DFT results

[scalar-relativistic r2SCAN] an isolated pair of neutral Al and Cd atoms, lowest electronic state found: HOMO energy at 0.2 Å = -4.04 eV, HOMO energy at 0.25 Å = -4.89 eV, HOMO energy at 0.3 Å = -5.35 eV, HOMO energy at 0.35 Å = -7.12 eV, HOMO energy at 0.4 Å = -6.73 eV, HOMO energy at 0.45 Å = -6.71 eV
[HSE06 on r2SCAN geometries] amorphous gallium-zinc oxide (1:2 Ga:Zn), Zn atom (neighbours O at 1.85, 1.86 and 1.98 Å; nearest metal Zn at 2.89 Å; 4.55 Å from the defect) at an O vacancy (charge +1; the missing O was bonded to 1 Ga and 2 Zn; nearest metals Zn at 1.7 Å, Ga at 1.9 Å, Zn at 2.5 Å, Zn at 3.4 Å and Zn at 3.4 Å) (remark: not checked against measurements; a learned potential made the glass; the isotropic part lacks core polarization; this form is never the stable one in HSE06): a_iso(⁶⁷Zn) = 10.3 MHz, principal value of A(⁶⁷Zn) with the smallest magnitude = 9.8 MHz, intermediate-magnitude ⁶⁷Zn A-tensor principal component = 10.0 MHz, principal value of A(⁶⁷Zn) with the largest magnitude = 11.2 MHz
[rev-vdW-DF2//r2SCAN+rVV10] a-Si3N4 with an areal density of 4.3 per nm² for NH2 and 4.3 per nm² for NH, MoO2Br2 adsorbed on a full inhibitor layer of acetylacetone (enol) (bound by Hacac + NH2* → C5H7O2* + NH3; 3.4 per nm²), less one molecule per cell,, surface cell area 1.16 nm² (remark: not checked against measurements; one patch of a glass that a learned potential made; the slab has a lower form): molecular ΔE_ads (negative for binding) = -0.80 eV
[ωB97M-V//ωB97X-D3(BJ)] gaseous RuS3, name: ruthenium trisulfide (remark: spin-contaminated): cation relaxation energy (E_rearranged − E_neutral geometry) = -1.54 eV
[ωB97X-D3(BJ)] gaseous Ru(cymene)(chd), chd: 1,3-cyclohexadiene, cymene: p-cymene: permanent electric dipole moment (μ) = 2.34 D
[r2SCAN on r2SCAN+rVV10 geometries] amorphous Al2O3 surface with OH at an areal density of 7.2 nm⁻², N atom (bonded to H and 2 C) of intact adsorbed imidazole, surface coverage 0.90 nm⁻² (remark: one small patch, and a learned potential made the glass; the surface is metastable, as it has a lower form): ground-state q_Bader(N) = -1.33 e, atoms-in-molecules (AIM) charge on N with the core vacancy present and its charge counted = -1.24 e, Bader electrons gained by the adsorbate upon core-hole creation (overestimates the charge transfer) = 0.10
[ωB97M-V/SMD//B3LYP-D4] SiF3-OSi(CH3)3 (a model compound for silanized oxides or low-k films) undergoing Si–O cleavage by OH⁻ in aqueous medium, associative pathway, 3 additional explicit waters, etchant concentration 1 mol/L (remark: this method missed its lab check; no saddle was found, so a constrained structure stands in for it): Gibbs free energy difference ΔG at 25 °C of transition state 1 (Si-O formation accompanied by H transfer) with respect to the sum of the isolated reactants = 34.9 kJ/mol
[r2SCAN molecular dynamics] initially bare Si(100), with buckled dimers (p(2×2)), then modified (added HF: 1.7 per nm²), recoil ejection of F from the surface, kick along the outward normal to the F atom, which has 1 F-Si bond to the surface and is outermost, 1.18 nm² cell at 0 K (remark: this method missed its lab check on differences between elements' cohesive energies; from the kinematics of one elastic head-on hit from behind, so not a sputtering threshold): binary-collision lower limit on the He ion energy needed for the threshold recoil = 11.7 eV, binary-collision lower limit on the Ne ion energy needed for the threshold recoil = 6.72 eV, binary-collision lower limit on the Ar ion energy needed for the threshold recoil = 7.68 eV, binary-collision lower limit on the Kr ion energy needed for the threshold recoil = 11.1 eV, binary-collision lower limit on the Xe ion energy needed for the threshold recoil = 15.2 eV, threshold incident electron energy E_th for knock-on ejection = 55.1 keV